First-principles data

We ran DFT-r2SCAN on AlIn3Au2Ca2 (No. 8) and found that its volume is 22.6 Å3/atom.
When Mn23Yb6 (No. 225) is calculated with DFT-r2SCAN, the volume is 17.8 Å3/atom.